DFT results

compound; symmetry; method; electron effective mass m* [m_e]
Al8P4As3Sb; P3m1; r²SCAN+rVV10; 0.39
GaPSiTe; P3m1; r²SCAN+D3(BJ); 0.28
Hf3ZrO8; Pm; AM05; 0.96
LaLuCu2O2S2; P4mm; DFT (r2SCAN); 0.35